Simulation summary

With HSE, we obtain for Bi2MnScO6 (space group C2/c) a calculated direct band gap of 3.46 eV and a density of 7.79 g/cm^3.